Computed values

Ni2Pt3Co in Cmmm / DFT-PBEsol / lattice constant a: 3.775 Å / lattice constant b: 11.36 Å / lattice constant c: 7.213 Å / density: 16.36 g/cm³ / mean distance to the nearest neighbour: 2.592 Å / shortest distance between two atoms: 2.576 Å